DFT results

- AuCu₄Zn₄ in #139: v2-sregTM DOS within ~0.4 eV of EF 0.273 states/eV per atom